Formula	System	Theory	Remark	Result
bare Cu(111)	trichloro(cyclopentadienyl)hafnium adsorbed on a full inhibitor layer of acetylacetone (enol) (bound by Hacac → C5H7O2* + ½ H2; 2.7 per nm²), 1.48 nm² cell	transition-state theory on optB88-vdW//r2SCAN+rVV10	not checked against measurements; it binds more strongly between the inhibitors; rates may be too high at low temperature; the inhibitors move aside, over an unknown barrier; with estimated vibrations	Arrhenius activation energy of molecular desorption (250 °C) 0.75 eV; log10 of the rate constant of molecular desorption in s⁻¹ (150 °C) 9.3; log10 of the rate constant of molecular desorption in s⁻¹ (250 °C) 11.0; log10 of the rate constant of molecular desorption in s⁻¹ (350 °C) 12.1
amorphous Si3N4 with surface densities of 4.3 NH2 and 4.3 NH per nm²	HfCl4 adsorbed, lateral cell area: 1.16 nm²	transition-state theory on ωB97M-V//r2SCAN+rVV10	not checked against measurements; one patch of a glass that a learned potential made; the slab has a lower form	Arrhenius activation energy of molecular desorption (250 °C) 2.18 eV; log10 of the rate constant of molecular desorption in s⁻¹ (150 °C) -8.2; log10 of the rate constant of molecular desorption in s⁻¹ (250 °C) -3.2; log10 of the rate constant of molecular desorption in s⁻¹ (350 °C) 0.1; log10 of the rate constant of molecular desorption in s⁻¹ (450 °C) 2.5
pristine W(110)	MoCl5 adsorbed on a full inhibitor layer of 2,2,6,6-tetramethyl-3,5-heptanedione (enol) (bound by Hthd → C11H19O2* + ½ H2; 1.3 per nm²), lateral cell area: 1.48 nm²	transition-state theory on r2SCAN+rVV10	not checked against measurements; with estimated vibrations	Arrhenius activation energy of molecular desorption (400 °C) 3.22 eV; log10 of the prefactor of molecular desorption in s⁻¹ (400 °C) 18.7; log10 of the rate constant of molecular desorption in s⁻¹ (250 °C) -12.4; log10 of the rate constant of molecular desorption in s⁻¹ (400 °C) -5.5; log10 of the rate constant of molecular desorption in s⁻¹ (550 °C) -1.1
pristine Mo(110)	Mo(CO)6 adsorbed on a full inhibitor layer of methanethiol (bound by MeSH → CH3S* + ½ H2; 7.8 per nm²), less one molecule per cell,, lateral cell area: 1.54 nm²	transition-state theory on r2SCAN+rVV10	not checked against measurements; with estimated vibrations	Arrhenius activation energy of molecular desorption (250 °C) 0.37 eV; log10 of the prefactor of molecular desorption in s⁻¹ (250 °C) 16.4; log10 of the rate constant of molecular desorption in s⁻¹ (150 °C) 12.0; log10 of the rate constant of molecular desorption in s⁻¹ (250 °C) 12.8
TiN (100), bare	Mo(C6H6)2 adsorbed on a full inhibitor layer of aniline (bound by aniline → C6H6N* + ½ H2; 4.5 per nm²), lateral cell area: 1.78 nm²	transition-state theory on r2SCAN+rVV10	not checked against measurements; a structure isn't fully relaxed; with estimated vibrations	Arrhenius activation energy of molecular desorption (250 °C) 0.49 eV; log10 of the prefactor of molecular desorption in s⁻¹ (250 °C) 16.4; log10 of the rate constant of molecular desorption in s⁻¹ (150 °C) 10.5; log10 of the rate constant of molecular desorption in s⁻¹ (250 °C) 11.7; log10 of the rate constant of molecular desorption in s⁻¹ (350 °C) 12.4
amorphous SiO2 surface with an OH density of 4.1 nm⁻²	(1-ethyl-1,4-cyclohexadiene)(ethylbenzene)ruthenium adsorbed on a full inhibitor layer of butylphosphonic acid (bound by BuPO3H2 + OH* → PC4H10O3* + H2O; 3.4 per nm²), lateral cell area: 1.45 nm²	transition-state theory on optB88-vdW//r2SCAN+rVV10	not checked against measurements; one patch of a glass that a learned potential made; the slab has a lower form; with estimated vibrations	Arrhenius activation energy of molecular desorption (250 °C) 1.01 eV; log10 of the rate constant of molecular desorption in s⁻¹ (150 °C) 7.0; log10 of the rate constant of molecular desorption in s⁻¹ (250 °C) 9.4; log10 of the rate constant of molecular desorption in s⁻¹ (350 °C) 10.9
pristine Ru(0001)	(benzene)(1,3-cyclohexadiene)ruthenium adsorbed on a full inhibitor layer of acetylacetone (enol) (bound by Hacac → C5H7O2* + ½ H2; 2.5 per nm²), less one molecule per cell,, lateral cell area: 1.57 nm²	transition-state theory on rev-vdW-DF2//r2SCAN+rVV10	not checked against measurements; with estimated vibrations	Arrhenius activation energy of molecular desorption (250 °C) 0.65 eV; log10 of the rate constant of molecular desorption in s⁻¹ (150 °C) 10.1; log10 of the rate constant of molecular desorption in s⁻¹ (250 °C) 11.6; log10 of the rate constant of molecular desorption in s⁻¹ (350 °C) 12.6
amorphous Al2O3 surface with an OH density of 7.2 nm⁻²	WF6 adsorbed on a full inhibitor layer of bis(dimethylamino)dimethylsilane (bound by SiMe2(NMe2)2 + H* → SiC4H12N* + C2H7N; 1.8 per nm²), less one molecule per cell,, lateral cell area: 1.11 nm²	transition-state theory on HSE06-D3(BJ)//r2SCAN+rVV10	not checked against measurements; one patch of a glass that a learned potential made; the slab has a lower form; with estimated vibrations	Arrhenius activation energy of molecular desorption (400 °C) 1.00 eV; log10 of the rate constant of molecular desorption in s⁻¹ (250 °C) 8.1; log10 of the rate constant of molecular desorption in s⁻¹ (400 °C) 10.2; log10 of the rate constant of molecular desorption in s⁻¹ (550 °C) 11.6
hydroxylated (-111) surface of monoclinic ZrO2, with 4.5 bridging OH groups per nm²	tetrakis(dimethylamido)hafnium adsorbed on a full inhibitor layer of aniline (bound by aniline + OH* → C6H6N* + H2O; 2.3 per nm²), lateral cell area: 1.33 nm²	transition-state theory on r2SCAN+rVV10	not checked against measurements; it binds more strongly between the inhibitors; rates may be too high at low temperature; with estimated vibrations	Arrhenius activation energy of molecular desorption (250 °C) 0.87 eV; log10 of the prefactor of molecular desorption in s⁻¹ (250 °C) 19.1; log10 of the rate constant of molecular desorption in s⁻¹ (150 °C) 8.7; log10 of the rate constant of molecular desorption in s⁻¹ (250 °C) 10.7; log10 of the rate constant of molecular desorption in s⁻¹ (350 °C) 12.0
bare amorphous HfO2 surface	MoCl5 adsorbed on a full inhibitor layer of aniline (bound by aniline → C6H6N* + H*; 1.7 per nm²), lateral cell area: 1.19 nm²	transition-state theory on rev-vdW-DF2//r2SCAN+rVV10	not checked against measurements; one patch of a glass that a learned potential made; with estimated vibrations	Arrhenius activation energy of molecular desorption (400 °C) 2.13 eV; log10 of the rate constant of molecular desorption in s⁻¹ (250 °C) -1.7; log10 of the rate constant of molecular desorption in s⁻¹ (400 °C) 2.9; log10 of the rate constant of molecular desorption in s⁻¹ (550 °C) 5.8
amorphous MoO3 surface bearing 4.1 OH groups per square nanometer, a model of the native oxide on Mo metal	MoCl5 adsorbed on a full inhibitor layer of butanethiol (bound by BuSH + OH* → C4H9S* + H2O; 4.1 per nm²), less one molecule per cell,, lateral cell area: 1.46 nm²	transition-state theory on rev-vdW-DF2//r2SCAN+rVV10	not checked against measurements; one patch of a glass that a learned potential made; with estimated vibrations	Arrhenius activation energy of molecular desorption (400 °C) 0.70 eV; log10 of the rate constant of molecular desorption in s⁻¹ (250 °C) 11.0; log10 of the rate constant of molecular desorption in s⁻¹ (400 °C) 12.5
AlN(0001), with NH2 on three in four of the top Al atoms and NH3 on the rest	trimethoxy(propyl)silane adsorbed, 1.00 nm² cell	transition-state theory on r2SCAN+rVV10	not checked against measurements; the polar slab has an unscreened field	Arrhenius activation energy of molecular desorption (250 °C) 0.72 eV; log10 of the prefactor of molecular desorption in s⁻¹ (250 °C) 18.2; log10 of the rate constant of molecular desorption in s⁻¹ (150 °C) 9.6; log10 of the rate constant of molecular desorption in s⁻¹ (250 °C) 11.3; log10 of the rate constant of molecular desorption in s⁻¹ (350 °C) 12.4; log10 of the rate constant of molecular desorption in s⁻¹ (450 °C) 13.1
amorphous TiO2 surface with an OH density of 4.1 nm⁻²	MoO2Cl2 adsorbed on a full inhibitor layer of butanethiol (bound by BuSH + OH* → C4H9S* + H2O; 2.7 per nm²), lateral cell area: 1.46 nm²	transition-state theory on HSE06-D3(BJ)//r2SCAN+rVV10	not checked against measurements; one patch of a glass that a learned potential made; with estimated vibrations	Arrhenius activation energy of molecular desorption (400 °C) 1.46 eV; log10 of the rate constant of molecular desorption in s⁻¹ (250 °C) 3.8; log10 of the rate constant of molecular desorption in s⁻¹ (400 °C) 6.9; log10 of the rate constant of molecular desorption in s⁻¹ (550 °C) 8.9
Cu2O(100) with 5.6 bridging OH/nm² (model of native copper oxide)	dicarbonyl(cyclopentadienyl)cobalt adsorbed, lateral cell area: 1.43 nm²	transition-state theory on optB88-vdW//r2SCAN+rVV10	not checked against measurements	Arrhenius activation energy of molecular desorption (250 °C) 0.72 eV; log10 of the rate constant of molecular desorption in s⁻¹ (150 °C) 8.5; log10 of the rate constant of molecular desorption in s⁻¹ (250 °C) 10.2; log10 of the rate constant of molecular desorption in s⁻¹ (350 °C) 11.3; log10 of the rate constant of molecular desorption in s⁻¹ (450 °C) 12.1